Relaxed structures from a DFT study of Re on In's site in InAl3As4 (P-43m)

They can include metastable forms and reference structures, such as a clean host or a free molecule. Learned potentials proposed many of the starting structures, and made any amorphous part.

A periodic cell (Al18As24In5Re, charge -3, atomic moments summing to 0.6 μB), relaxed in r2SCAN:
48
Lattice="-5.7807 -5.7807 5.7807 -5.7807 5.7807 5.7807 -5.7807 0 -11.5614" pbc="T T T"
As -7.383 1.482 -7.315
In -5.828 -0.006 -5.819
Al -8.789 2.943 -5.826
Al -8.73 -2.977 -5.679
As -10.233 -4.462 -4.483
As -7.304 -1.52 -4.264
As -10.117 1.497 -4.278
As -4.309 1.455 -4.246
Al -11.609 -3.024 -3.018
Al -11.721 2.924 -2.977
Al -8.741 -0.031 -2.9
Al -5.825 2.856 -2.877
Al -5.826 -2.924 -2.839
Al -2.872 0.022 -2.753
As -10.128 -1.591 -1.554
As -7.372 -4.337 -1.514
As -13.16 1.485 -1.531
As -7.338 1.459 -1.484
As -10.116 4.223 -1.545
As -4.299 -1.574 -1.444
In -11.638 -0.036 -0.055
Al -8.749 -2.926 -0.009
Al -8.735 2.876 0.011
In -5.786 -0.021 0.054
As -13.115 -1.551 1.505
As -7.381 -1.518 1.508
As -10.12 1.462 1.514
As -7.364 4.246 1.549
As -4.314 1.485 1.6
Al -2.861 -0.16 2.821
Al -14.576 -0.015 2.789
Al -8.744 -0.019 2.937
Al -6.012 -2.993 2.952
Al -5.808 2.943 2.99
As -10.1 -1.568 4.323
As -4.317 -1.618 4.252
As -7.354 1.493 4.325
Re -4.444 -4.415 4.371
As -7.134 -4.51 4.488
As -4.518 4.439 4.475
Al -8.663 -3.063 5.744
In -5.819 -0.084 5.772
In -11.607 -0.025 5.832
Al -8.64 2.916 5.947
As -7.128 4.44 7.092
As -7.367 -1.565 7.27
As -10.126 1.499 7.377
Al -8.767 -0.166 8.735

A periodic cell (Al18As24In5Re, charge -1, atomic moments summing to 0.8 μB), relaxed in r2SCAN with forces of up to 0.24 eV/Å left:
48
Lattice="-5.7807 -5.7807 5.7807 -5.7807 5.7807 5.7807 -5.7807 0 -11.5614" pbc="T T T"
As -7.376 1.478 -7.286
In -5.824 0.001 -5.782
Al -8.782 2.934 -5.796
Al -8.712 -2.908 -5.661
As -10.213 -4.457 -4.482
As -10.129 1.489 -4.259
As -7.309 -1.498 -4.234
As -4.276 1.442 -4.219
Al -11.613 -3.012 -2.991
Al -11.731 2.939 -2.979
Al -5.83 -2.919 -2.852
Al -8.748 -0.025 -2.875
Al -5.811 2.837 -2.868
Al -2.835 -0.058 -2.809
As -7.369 -4.338 -1.523
As -10.138 -1.592 -1.546
As -4.304 -1.558 -1.451
As -13.194 1.476 -1.508
As -7.342 1.464 -1.481
As -10.147 4.234 -1.525
Al -8.742 -2.938 -0.001
In -11.656 -0.066 -0.036
In -5.793 -0.005 0.036
Al -8.757 2.856 -0.006
As -1.36 -1.335 1.299
As -13.098 -1.573 1.513
As -7.374 -1.503 1.484
As -10.152 1.46 1.495
As -7.35 4.213 1.502
As -4.301 1.484 1.576
Al -14.552 -0.056 2.797
Al -2.854 -0.14 2.828
Al -5.967 -2.922 2.901
Al -8.745 -0.02 2.909
Al -5.816 2.935 2.958
As -10.065 -1.581 4.31
As -4.337 -1.599 4.285
As -7.361 1.487 4.298
As -7.118 -4.482 4.437
Re -4.493 -4.476 4.448
As -4.55 4.437 4.504
Al -8.62 -3.004 5.79
In -11.62 -0.065 5.791
In -5.832 -0.029 5.776
Al -8.644 2.923 5.912
As -7.331 -1.54 7.284
As -10.146 1.471 7.355
Al -8.791 -0.195 8.721

A periodic cell (Al36As48In11Re, charge +2, atomic moments summing to 1.6 μB), relaxed in r2SCAN:
96
Lattice="5.7807 11.5614 5.7807 5.7807 5.7807 -11.5614 -5.7807 11.5614 -5.7807" pbc="T T T"
As 1.386 18.739 -15.952
Al 2.906 11.543 -14.433
Al 0.058 14.449 -14.442
Al 2.897 17.288 -14.441
As 4.262 13.087 -13.076
As 4.25 18.855 -13.088
As 4.259 24.612 -13.078
As 1.5 15.844 -13.042
In 0 11.583 -11.55
In 5.776 11.602 -11.562
In 5.779 17.348 -11.56
Al 2.883 20.224 -11.558
In 5.779 23.119 -11.56
Re 5.779 28.896 -11.557
Al 2.882 8.683 -11.492
Al 2.896 14.455 -11.547
In -0.006 17.355 -11.539
As 4.275 10.087 -10.058
As -1.51 15.841 -10.051
As 4.272 15.852 -10.053
As 4.281 21.61 -10.061
As 1.505 13.079 -10.047
As 7.291 13.083 -10.046
As 1.507 18.852 -10.043
As 7.308 18.86 -10.029
As 7.296 24.609 -10.041
Al 2.875 5.848 -8.665
Al -0.021 8.698 -8.651
Al 5.715 8.68 -8.667
Al 8.651 11.541 -8.686
Al -2.889 11.63 -8.681
Al 2.882 11.574 -8.66
Al 0.009 14.476 -8.668
Al 5.769 14.456 -8.678
Al 2.885 17.344 -8.659
Al 8.66 17.29 -8.678
Al 5.777 20.229 -8.659
Al 2.901 23.118 -8.683
As 4.262 7.297 -7.269
As 7.279 10.024 -7.31
As 1.507 10.06 -7.287
As -1.494 13.078 -7.294
As 4.266 13.085 -7.289
As 7.261 15.849 -7.281
As 1.499 15.854 -7.263
As 4.253 18.869 -7.28
As 1.506 21.635 -7.29
As 7.301 21.593 -7.267
As 4.277 24.65 -7.315
As 10.175 18.734 -7.163
Al 2.906 2.917 -5.796
In 0.007 5.802 -5.777
Al 2.888 8.695 -5.766
In 0.018 11.574 -5.783
In 5.788 11.576 -5.804
Al -2.891 14.461 -5.841
Al 2.887 14.462 -5.771
Al 8.661 14.451 -5.838
In -0.026 17.356 -5.769
In 5.755 17.362 -5.779
Al 2.866 20.246 -5.775
Al -2.886 8.669 -5.718
As 10.161 15.951 -4.377
As 1.51 7.298 -4.271
As -1.485 10.064 -4.278
As 4.295 10.074 -4.279
As 1.514 13.072 -4.269
As 7.316 13.09 -4.282
As -1.532 15.806 -4.279
As 4.267 15.855 -4.271
As 7.257 18.867 -4.262
As 4.242 21.636 -4.26
As 1.494 18.871 -4.24
Al 0.066 2.902 -2.895
Al 2.898 5.793 -2.894
Al 0.009 8.674 -2.88
Al 5.785 8.681 -2.89
Al 2.898 11.563 -2.892
Al -0.001 14.443 -2.893
Al 5.781 14.465 -2.909
Al 2.874 17.338 -2.875
Al -0.064 20.232 -2.895
As 1.501 4.306 -1.501
As 4.269 7.304 -1.51
As 1.505 10.07 -1.505
As 4.277 13.088 -1.524
As 1.497 15.828 -1.496
As 7.297 15.853 -1.534
As 4.242 18.87 -1.499
As 1.396 21.732 -1.396
Al 2.878 8.674 -0.007
In 5.778 11.581 -0.023
Al 2.898 14.447 0.002
As 4.276 10.068 1.484
As 7.295 13.086 1.48
As 4.291 15.811 1.524

A periodic cell (Al36As48In11Re), relaxed in r2SCAN with forces of up to 0.11 eV/Å left:
96
Lattice="5.7807 11.5614 5.7807 5.7807 5.7807 -11.5614 -5.7807 11.5614 -5.7807" pbc="T T T"
As 1.39 18.737 -15.946
Al 0.013 14.477 -14.473
Al 2.868 17.332 -14.47
Al 2.896 11.548 -14.444
As 4.266 13.079 -13.072
As 1.503 15.842 -13.057
As 4.255 18.852 -13.083
As 4.258 24.626 -13.079
In -0.004 11.578 -11.555
In 5.778 11.578 -11.561
Al 2.889 14.457 -11.557
In -0.003 17.357 -11.562
In 5.78 17.354 -11.559
Al 2.889 20.233 -11.562
In 5.778 23.139 -11.561
Al 2.908 8.658 -11.539
As 4.275 10.072 -10.054
As -1.504 15.844 -10.059
As 4.276 15.845 -10.056
As 4.28 21.619 -10.06
As 1.509 13.078 -10.047
As 7.289 13.075 -10.048
As 1.509 18.855 -10.048
As 7.303 18.851 -10.035
As 7.296 24.622 -10.041
Al 2.904 5.798 -8.691
Al -0.011 8.681 -8.664
Al 5.765 8.652 -8.693
Al 8.664 11.547 -8.675
Al -2.916 11.582 -8.652
Al 2.886 11.561 -8.667
Al 0.001 14.464 -8.668
Al 5.78 14.459 -8.669
Al 2.889 17.343 -8.663
Al 5.785 20.236 -8.665
Al 2.896 23.125 -8.674
Al 8.694 17.333 -8.645
As 4.262 7.301 -7.285
As 7.276 10.039 -7.3
As 1.498 10.063 -7.281
As -1.508 13.082 -7.295
As 4.264 13.081 -7.292
As 1.499 15.849 -7.271
As 7.278 15.844 -7.283
As 4.262 18.865 -7.286
As 1.505 21.63 -7.283
As 7.294 21.608 -7.269
As 4.277 24.65 -7.308
As 10.166 18.744 -7.168
Al 2.895 2.9 -5.788
In 0.001 5.798 -5.78
Al -2.913 8.695 -5.76
Al 2.89 8.683 -5.776
In -0.004 11.577 -5.78
In 5.789 11.577 -5.794
Al -2.918 14.431 -5.793
Al 2.89 14.46 -5.772
Al 8.695 14.479 -5.791
In -0.015 17.358 -5.768
In 5.777 17.359 -5.781
Al 2.881 20.241 -5.769
As 10.166 15.954 -4.381
As 1.511 7.297 -4.268
As -1.499 10.063 -4.273
As 4.287 10.069 -4.279
As 1.51 13.074 -4.267
As 7.308 13.087 -4.281
As -1.523 15.819 -4.284
As 4.276 15.851 -4.272
As 7.275 18.863 -4.266
As 4.256 21.634 -4.261
As 1.496 18.869 -4.247
Al 0.017 2.873 -2.867
Al 2.891 5.781 -2.89
Al 0.001 8.677 -2.888
Al 5.785 8.679 -2.887
Al 2.895 11.562 -2.888
Al -0.006 14.453 -2.888
Al 5.787 14.46 -2.895
Al 2.883 17.345 -2.88
Al -0.017 20.261 -2.862
As 1.504 4.29 -1.504
As 4.267 7.3 -1.511
As 1.503 10.064 -1.502
As 4.272 13.083 -1.514
As 1.499 15.838 -1.497
As 7.294 15.852 -1.517
As 4.249 18.871 -1.5
As 1.399 21.73 -1.391
Al 2.888 8.677 0.003
In 5.777 11.578 0
Al 2.893 14.454 0.01
As 4.274 10.063 1.499
As 7.292 13.084 1.497
As 4.291 15.824 1.518
Re 5.779 11.557 5.778

A periodic cell (Al36As48In11Re, charge -2), relaxed in r2SCAN:
96
Lattice="5.7807 11.5614 5.7807 5.7807 5.7807 -11.5614 -5.7807 11.5614 -5.7807" pbc="T T T"
Al 2.915 23.131 -14.417
As 1.5 15.825 -13.106
As 4.276 24.671 -13.049
Al 3.016 8.575 -11.587
Al 2.885 14.459 -11.578
In 0.022 17.361 -11.608
Al 2.903 20.228 -11.575
Al -2.895 14.429 -11.524
As 4.272 10.045 -10.05
As -1.484 15.848 -10.086
As 4.291 15.83 -10.063
As 1.517 18.846 -10.054
As 4.29 21.61 -10.058
As 1.502 13.078 -10.044
As 7.275 24.671 -10.046
Al 5.816 8.58 -8.792
Al 5.681 26.095 -8.755
Al 2.896 11.558 -8.671
Al -0.045 14.448 -8.669
Al 5.814 14.46 -8.66
Al 2.895 17.323 -8.673
Al 0.003 20.226 -8.665
Al 5.805 20.221 -8.668
Al 2.893 23.11 -8.66
Al 8.647 23.127 -8.69
As 4.27 7.277 -7.333
As 7.282 10.007 -7.332
As 1.501 10.062 -7.28
As -1.582 13.07 -7.292
As 4.285 13.072 -7.288
As 1.494 15.829 -7.278
As 7.334 15.823 -7.268
As 4.279 18.834 -7.29
As 1.503 21.61 -7.265
As 7.342 21.566 -7.275
As 4.27 24.634 -7.293
Re -4.363 12.969 -7.197
Al 2.906 8.65 -5.797
Al -2.97 8.781 -5.81
In -0.047 11.565 -5.786
In 5.819 11.55 -5.803
Al 2.899 14.449 -5.769
In 5.818 17.338 -5.781
In 0.026 17.381 -5.757
Al 2.903 20.215 -5.77
In 5.816 23.122 -5.817
Al 8.771 14.534 -5.674
Al -2.913 14.42 -5.633
As -4.429 12.904 -4.504
As 10.265 16.032 -4.472
As 1.522 7.265 -4.269
As -1.507 10.042 -4.267
As 4.292 10.05 -4.293
As 1.506 13.056 -4.276
As 7.311 13.063 -4.277
As 4.29 15.837 -4.268
As -1.472 15.863 -4.253
As 7.337 18.82 -4.267
As 4.327 21.598 -4.306
As 1.508 18.892 -4.219
Al -2.971 11.581 -3.007
Al 8.769 17.227 -2.976
Al 2.891 5.716 -2.89
Al 0.004 8.655 -2.893
Al 2.9 11.543 -2.892
Al 0.006 14.445 -2.875
Al 5.797 14.43 -2.881
Al 2.9 17.345 -2.879
Al 5.809 20.2 -2.905
Al 2.872 22.96 -2.866
Al 0.039 20.345 -2.796
As 1.509 4.194 -1.505
As -1.503 7.269 -1.509
As 4.264 7.269 -1.516
As 1.504 10.05 -1.499
As -1.539 13.045 -1.546
As 4.278 13.053 -1.496
As 1.505 15.837 -1.493
As 7.309 15.82 -1.511
As 4.241 18.894 -1.499
As 1.358 21.843 -1.348
In 0.007 5.731 -0.004
Al 2.896 8.66 0.007
In 0.006 11.586 0.001
Al 2.883 14.441 0.009
In 0.005 17.375 0.006
In 5.785 17.359 -0.04
In 5.789 11.56 0.055
As 1.514 7.267 1.505
As 4.275 10.038 1.518
As 1.552 13.038 1.55
As 4.266 15.864 1.473
As 7.295 13.061 1.589
Al 5.635 14.415 2.92
Al 3.014 11.577 2.984
As 4.509 12.897 4.443

A periodic cell (Al36As48In11Re, charge -1, atomic moments summing to 0.6 μB), relaxed in r2SCAN:
96
Lattice="5.7807 11.5614 5.7807 5.7807 5.7807 -11.5614 -5.7807 11.5614 -5.7807" pbc="T T T"
Al 0 14.492 -14.488
As 1.509 15.841 -13.066
As 4.26 24.635 -13.074
Al -2.89 14.449 -11.557
Al 2.884 14.455 -11.562
In 0.001 17.354 -11.576
In 5.773 17.362 -11.565
Al 2.893 20.236 -11.564
In 5.779 23.152 -11.557
As 4.278 10.053 -10.062
As -1.498 15.843 -10.059
As 4.275 15.841 -10.059
As 1.506 18.855 -10.054
As 4.275 21.628 -10.059
As 1.507 13.069 -10.049
As 7.289 13.068 -10.046
As 7.285 18.856 -10.049
Al 5.792 8.626 -8.713
Al 2.892 11.546 -8.674
Al 0.003 14.457 -8.665
Al 5.78 14.456 -8.666
Al 2.886 17.341 -8.668
Al 8.673 17.346 -8.656
Al 5.78 20.243 -8.668
Al 2.891 23.13 -8.668
Al 8.669 23.11 -8.671
As 4.267 7.292 -7.301
As 7.281 10.037 -7.305
As 1.501 10.056 -7.282
As -1.507 13.078 -7.292
As 4.265 13.071 -7.291
As 1.499 15.849 -7.269
As 7.28 15.841 -7.284
As 4.258 18.864 -7.289
As 1.5 21.631 -7.278
As 7.279 21.621 -7.269
As 4.27 24.655 -7.306
As 10.083 18.796 -7.239
Al -2.914 8.707 -5.776
Al 2.899 8.67 -5.785
In -0.003 11.573 -5.776
In 5.799 11.572 -5.795
Al -2.928 14.404 -5.768
Al 2.891 14.455 -5.772
Al 8.712 14.499 -5.769
In -0.009 17.358 -5.754
In 5.775 17.355 -5.787
Re 11.51 17.409 -5.828
Al 2.881 20.241 -5.764
Al 8.675 20.218 -5.78
In 5.753 23.142 -5.776
As -4.376 12.917 -4.378
As 10.205 15.959 -4.4
As 1.519 7.285 -4.272
As -1.49 10.055 -4.266
As 4.287 10.067 -4.282
As 1.51 13.073 -4.262
As 7.307 13.086 -4.284
As -1.523 15.816 -4.282
As 4.278 15.843 -4.273
As 7.285 18.848 -4.271
As 4.255 21.627 -4.252
As 1.501 18.87 -4.239
Al -0.002 2.871 -2.871
Al 2.893 5.77 -2.882
Al 0.012 8.669 -2.887
Al 5.784 8.677 -2.886
Al -2.911 11.56 -2.918
Al 2.897 11.558 -2.884
Al -0.003 14.458 -2.881
Al 5.79 14.454 -2.891
Al -2.887 17.331 -2.887
Al 2.893 17.344 -2.878
Al 8.71 17.323 -2.935
Al 5.779 20.227 -2.892
Al 0.013 20.278 -2.829
Al 2.85 23.108 -2.839
As 1.504 4.274 -1.5
As -1.512 7.292 -1.51
As 4.273 7.294 -1.503
As 1.51 10.059 -1.492
As -1.521 13.074 -1.52
As 4.274 13.079 -1.507
As 1.501 15.844 -1.494
As 7.304 15.838 -1.517
As 4.259 18.871 -1.504
As 1.389 21.739 -1.336
In -0.001 5.787 -0.001
Al 2.9 8.676 0.018
In 5.774 11.575 0.014
Al 2.891 14.457 0.011
In 5.787 17.349 -0.016
As 4.279 10.063 1.52
As 7.291 13.071 1.514
As 4.294 15.833 1.507
As 1.52 18.853 1.519

A periodic cell (Al36As48In11Re, charge +1, atomic moments summing to 0.8 μB), relaxed in r2SCAN:
96
Lattice="5.7807 11.5614 5.7807 5.7807 5.7807 -11.5614 -5.7807 11.5614 -5.7807" pbc="T T T"
Re -0.001 17.338 -17.339
As 1.389 18.749 -15.951
Al 0.034 14.463 -14.455
Al 2.88 17.305 -14.457
Al 2.901 11.545 -14.439
As 4.266 13.082 -13.074
As 4.25 18.852 -13.089
As 4.258 24.621 -13.081
As 1.501 15.842 -13.049
In -0.005 11.576 -11.551
In 5.777 11.586 -11.563
Al -2.876 14.467 -11.577
Al 2.894 14.455 -11.553
In 5.78 17.351 -11.56
Al 2.884 20.229 -11.562
In 5.778 23.13 -11.561
Al 2.894 8.667 -11.515
In -0.004 17.356 -11.55
As 4.274 10.078 -10.054
As -1.506 15.841 -10.056
As 4.274 15.849 -10.056
As 4.281 21.611 -10.063
As 1.506 13.078 -10.049
As 7.289 13.078 -10.049
As 1.508 18.854 -10.046
As 7.309 18.855 -10.029
As 7.297 24.616 -10.04
Al 2.895 5.826 -8.681
Al -0.019 8.686 -8.655
Al 5.741 8.662 -8.68
Al 8.657 11.545 -8.681
Al -2.905 11.608 -8.663
Al 2.883 11.566 -8.665
Al 0.006 14.468 -8.669
Al 5.774 14.457 -8.676
Al 2.886 17.343 -8.662
Al 8.68 17.306 -8.66
Al 5.781 20.232 -8.66
Al 2.899 23.118 -8.679
As 4.262 7.299 -7.275
As 7.276 10.033 -7.306
As 1.503 10.059 -7.284
As -1.499 13.079 -7.295
As 4.265 13.082 -7.293
As 7.268 15.846 -7.282
As 1.5 15.85 -7.27
As 4.256 18.867 -7.282
As 1.505 21.63 -7.287
As 7.297 21.6 -7.266
As 4.278 24.644 -7.312
As 10.173 18.747 -7.164
In 0.007 5.795 -5.781
Al 2.888 8.688 -5.77
In 0.009 11.575 -5.782
In 5.787 11.575 -5.8
Al -2.902 14.445 -5.817
Al 2.889 14.46 -5.774
Al 8.674 14.464 -5.813
In -0.021 17.355 -5.771
In 5.763 17.359 -5.78
Al 2.87 20.241 -5.77
Al -2.896 8.68 -5.741
As 10.165 15.941 -4.382
As 1.51 7.296 -4.27
As -1.491 10.064 -4.277
As 4.29 10.071 -4.28
As 1.512 13.073 -4.269
As 7.31 13.082 -4.283
As -1.527 15.816 -4.282
As 4.271 15.85 -4.272
As 7.263 18.862 -4.262
As 4.243 21.634 -4.256
As 1.492 18.863 -4.245
Al 0.042 2.884 -2.883
Al 2.895 5.786 -2.894
Al 0.005 8.675 -2.884
Al 5.784 8.679 -2.889
Al 2.897 11.562 -2.891
Al -0.005 14.448 -2.893
Al 5.787 14.46 -2.905
Al 2.878 17.338 -2.877
Al -0.036 20.247 -2.881
As 1.505 4.296 -1.505
As 4.267 7.301 -1.512
As 1.503 10.067 -1.505
As 4.275 13.085 -1.521
As 1.496 15.83 -1.496
As 7.302 15.852 -1.532
As 4.246 18.864 -1.499
As 1.396 21.722 -1.388
Al 2.882 8.676 -0.004
In 5.778 11.578 -0.014
Al 2.897 14.45 0.005
As 4.276 10.064 1.489
As 7.296 13.083 1.485
As 4.293 15.817 1.519

A periodic cell (Al18As24In5Re, charge +2, net moment 2 μB), relaxed in HSE06:
48
Lattice="-5.7807 -5.7807 5.7807 -5.7807 5.7807 5.7807 -5.7807 0 -11.5614" pbc="T T T"
Al -8.669 0.079 -8.664
As -7.303 1.537 -7.249
Re -11.566 -5.76 -5.774
Al -8.659 -2.88 -5.849
In -5.79 -0.003 -5.751
Al -8.675 2.912 -5.711
As -10.165 -4.37 -4.385
As -7.311 -1.541 -4.283
As -10.047 1.487 -4.273
Al -11.622 -2.882 -2.885
Al -2.897 -0.052 -2.892
Al -8.662 -0.021 -2.888
Al -11.486 2.911 -2.904
Al -5.774 2.868 -2.877
As -7.304 -4.286 -1.54
As -10.043 -1.553 -1.535
As -4.309 -1.499 -1.509
As -13.038 1.54 -1.543
As -7.289 1.49 -1.502
As -10.054 4.294 -1.486
Al -8.669 -2.924 -0.003
In -11.532 -0.006 -0.042
In -5.801 -0.005 0.029
Al -8.669 2.877 -0.003
As -1.402 -1.385 1.393
As -10.036 -4.286 1.531
As -13.026 -1.496 1.499
As -7.293 -1.549 1.526
As -10.05 1.49 1.495
As -4.305 1.541 1.538
As -7.283 4.297 1.478
Al -5.722 -2.883 2.877
Al -14.441 -0.054 2.883
Al -8.677 -0.022 2.88
Al -11.566 2.868 2.869
Al -5.854 2.913 2.896
As -4.251 -1.481 4.246
As -10.025 -1.544 4.275
As -7.292 1.486 4.266
As -7.176 -4.373 4.383
In -11.544 -0.004 5.739
Al -8.665 2.907 5.707
Al -8.678 -2.881 5.845
In -5.776 0.008 5.775
As -10.039 1.534 7.248
As -7.306 -1.474 7.306
Al -8.67 0.078 8.658
As -10.17 -1.376 10.172

A periodic cell (Al18As24In5Re, charge -1, net moment 1 μB), relaxed in HSE06:
48
Lattice="-5.7807 -5.7807 5.7807 -5.7807 5.7807 5.7807 -5.7807 0 -11.5614" pbc="T T T"
As -7.307 1.515 -7.292
Al -8.724 -2.95 -5.794
In -5.796 -0.007 -5.796
Al -8.697 2.925 -5.806
As -10.188 -4.427 -4.429
As -7.324 -1.526 -4.306
As -10.068 1.517 -4.292
Al -11.566 -2.958 -2.963
Al -5.811 -2.894 -2.905
Al -8.689 -0.004 -2.91
Al -11.587 2.939 -2.941
Al -2.871 0.007 -2.85
As -7.316 -4.293 -1.527
As -10.073 -1.541 -1.546
As -4.299 -1.518 -1.518
As -15.876 -1.38 -1.457
As -13.062 1.522 -1.541
As -7.291 1.494 -1.512
As -10.057 4.275 -1.522
Al -8.681 -2.894 -0.007
In -11.571 -0.012 -0.039
In -5.785 -0.012 0.017
Al -8.681 2.889 -0.008
As -1.481 -1.372 1.437
As -10.049 -4.294 1.508
As -13.061 -1.515 1.499
As -7.285 -1.539 1.527
As -10.071 1.494 1.496
As -4.302 1.521 1.526
As -7.306 4.278 1.504
Al -14.493 0.005 2.831
Al -5.799 -2.96 2.946
Al -11.554 -2.894 2.886
Al -8.674 -0.005 2.892
Al -2.908 0 2.887
Al -5.78 2.938 2.922
As -10.04 -1.526 4.287
As -4.287 -1.518 4.268
As -7.299 1.519 4.276
As -7.181 -4.426 4.416
Al -8.641 -2.947 5.779
In -11.565 -0.006 5.773
In -5.79 -0.012 5.769
Al -8.664 2.927 5.795
Re -5.787 5.687 5.768
As -7.294 -1.513 7.275
As -10.058 1.514 7.275
Al -8.673 0.004 8.657

A periodic cell (Al18As24In5Re, charge -2), relaxed in HSE06:
48
Lattice="-5.7807 -5.7807 5.7807 -5.7807 5.7807 5.7807 -5.7807 0 -11.5614" pbc="T T T"
As -7.384 1.479 -7.297
In -5.829 0.003 -5.797
Al -8.809 2.941 -5.824
Al -8.747 -2.955 -5.629
As -10.248 -4.478 -4.489
As -10.14 1.492 -4.27
As -7.308 -1.502 -4.244
As -4.283 1.445 -4.227
Al -11.605 -3.032 -3.007
Al -11.758 2.931 -2.983
Al -8.756 -0.026 -2.885
Al -5.82 2.85 -2.876
Al -5.826 -2.915 -2.846
Al -2.82 -0.023 -2.79
As -7.363 -4.346 -1.516
As -10.152 -1.587 -1.541
As -4.284 -1.559 -1.451
As -13.213 1.493 -1.521
As -7.342 1.463 -1.481
As -10.148 4.229 -1.537
Al -8.738 -2.927 -0.002
In -11.69 -0.051 -0.047
In -5.781 -0.008 0.037
Al -8.759 2.863 0
As -1.341 -1.32 1.294
As -13.127 -1.568 1.508
As -7.361 -1.501 1.49
As -10.155 1.447 1.496
As -7.345 4.214 1.519
As -4.295 1.486 1.58
Al -2.853 -0.162 2.824
Al -14.58 -0.023 2.785
Al -5.989 -2.961 2.933
Al -8.737 -0.021 2.922
Al -5.792 2.943 2.984
As -10.076 -1.58 4.322
As -4.308 -1.629 4.263
As -7.35 1.492 4.312
As -7.117 -4.483 4.451
As -4.543 4.455 4.496
Al -8.608 -3.025 5.779
In -5.812 -0.072 5.757
In -11.602 -0.044 5.829
Al -8.631 2.922 5.943
As -7.33 -1.544 7.281
As -10.122 1.487 7.379
Al -8.794 -0.205 8.731
Re -10.211 1.361 10.165

A periodic cell (Al18As24In5Re, charge +4), relaxed in HSE06 with forces of up to 0.17 eV/Å left:
48
Lattice="-5.7807 -5.7807 5.7807 -5.7807 5.7807 5.7807 -5.7807 0 -11.5614" pbc="T T T"
As -7.116 -1.331 -10.211
Al -8.709 0.12 -8.628
As -7.295 1.531 -7.235
Al -8.619 -2.861 -5.861
In -5.792 -0.011 -5.726
Al -8.643 2.882 -5.676
As -10.193 -4.382 -4.406
As -7.303 -1.548 -4.263
As -10.05 1.475 -4.28
Al -11.643 -2.859 -2.851
Al -2.936 -0.067 -2.92
Al -8.655 -0.029 -2.881
Al -11.437 2.868 -2.858
Al -5.793 2.863 -2.88
As -7.294 -4.274 -1.544
As -10.02 -1.565 -1.537
As -4.311 -1.482 -1.489
As -13.025 1.531 -1.531
As -7.3 1.494 -1.503
As -10.057 4.32 -1.484
Al -8.672 -2.945 0
In -11.493 -0.015 -0.043
In -5.843 -0.021 0.028
Al -8.667 2.874 0
As -10.048 -4.275 1.538
As -7.319 -1.562 1.531
As -13.017 -1.477 1.483
As -10.04 1.494 1.496
As -4.325 1.528 1.523
As -7.279 4.325 1.471
Al -5.699 -2.861 2.842
Al -5.899 2.876 2.849
Al -14.402 -0.067 2.905
Al -8.688 -0.029 2.876
Al -11.553 2.862 2.87
As -4.247 -1.497 4.248
As -10.035 -1.552 4.257
As -7.285 1.476 4.27
As -7.154 -4.389 4.416
In -11.539 -0.008 5.713
Al -8.693 2.872 5.671
Re -5.785 -5.73 5.787
In -5.772 0.002 5.769
Al -8.722 -2.858 5.862
As -10.044 1.526 7.239
As -7.304 -1.483 7.3
Al -8.627 0.114 8.619
As -10.238 -1.326 10.214

A periodic cell (Al18As24In5Re, charge -4), relaxed in HSE06:
48
Lattice="-5.7807 -5.7807 5.7807 -5.7807 5.7807 5.7807 -5.7807 0 -11.5614" pbc="T T T"
As -7.308 1.523 -7.379
As -9.944 -1.524 -7.306
In -5.796 0.046 -5.858
Al -8.699 2.948 -5.87
Al -8.657 -2.914 -5.734
As -10.102 -4.447 -4.476
As -7.246 -1.466 -4.276
As -10.062 1.531 -4.33
Al -11.495 -2.992 -3.03
Al -11.617 2.995 -3.025
Al -5.801 -2.88 -2.858
Al -14.423 -0.078 -2.884
Al -8.679 0.039 -2.923
Al -2.983 -0.023 -2.861
As -10.068 -1.512 -1.575
As -13.052 1.555 -1.572
As -7.331 -4.244 -1.474
As -7.286 1.55 -1.526
As -10.053 4.281 -1.549
As -4.334 -1.513 -1.449
As -15.917 -1.302 -1.359
In -11.563 0.03 -0.07
Al -8.651 -2.762 0.04
Al -8.672 2.931 -0.001
In -5.892 -0.013 0.073
As -1.282 -1.241 1.234
As -10.075 -4.254 1.449
As -13.049 -1.488 1.472
As -10.078 1.534 1.493
As -7.295 4.303 1.537
As -7.232 -1.581 1.622
As -4.338 1.517 1.554
Al -2.822 -0.062 2.753
Al -14.471 0.048 2.835
Al -8.647 -0.009 2.83
Al -11.537 -2.851 2.872
Al -5.747 2.97 3.004
Al -5.183 -3.759 3.757
As -7.548 -4.194 4.172
As -10.088 -1.434 4.298
As -7.313 1.526 4.282
Re -5.833 -5.445 5.463
In -5.751 -0.044 5.703
Al -8.737 -2.92 5.806
In -11.557 0.086 5.844
Al -8.595 2.99 5.858
As -7.247 -1.549 7.237
As -9.951 1.514 7.316

A periodic cell (Al18As24In5Re, charge -3, net moment 1 μB), relaxed in HSE06:
48
Lattice="-5.7807 -5.7807 5.7807 -5.7807 5.7807 5.7807 -5.7807 0 -11.5614" pbc="T T T"
As -7.307 1.538 -7.362
As -9.965 -1.534 -7.313
Al -8.703 2.952 -5.854
Al -8.623 -2.872 -5.75
In -5.794 0.057 -5.841
As -10.055 -4.387 -4.458
As -7.243 -1.446 -4.267
As -10.073 1.537 -4.337
Al -11.496 -2.972 -3.007
Al -11.603 2.993 -3.011
Al -5.805 -2.878 -2.864
Al -14.39 -0.064 -2.938
Al -8.687 0.05 -2.924
Al -2.989 -0.016 -2.879
As -10.064 -1.505 -1.57
As -13.055 1.56 -1.583
As -7.332 -4.247 -1.483
As -4.34 -1.508 -1.457
As -7.299 1.546 -1.518
As -10.062 4.3 -1.546
As -15.875 -1.316 -1.428
In -11.567 0.036 -0.074
Al -8.647 -2.765 0.041
Al -8.686 2.934 -0.006
In -5.898 -0.017 0.074
As -1.336 -1.274 1.28
As -10.076 -4.242 1.462
As -13.055 -1.48 1.47
As -10.085 1.535 1.489
As -4.337 1.528 1.54
As -7.305 4.301 1.529
As -7.237 -1.583 1.625
Al -14.466 0.044 2.842
Al -8.652 -0.008 2.819
Al -2.846 -0.032 2.787
Al -11.558 -2.854 2.877
Al -5.763 2.959 2.981
Al -5.159 -3.804 3.793
As -7.504 -4.26 4.224
As -10.094 -1.44 4.283
As -7.317 1.528 4.277
Re -5.761 -5.521 5.533
In -5.752 -0.036 5.69
Al -8.741 -2.907 5.778
In -11.567 0.07 5.833
Al -8.623 2.969 5.838
As -7.231 -1.559 7.213
As -9.979 1.508 7.313
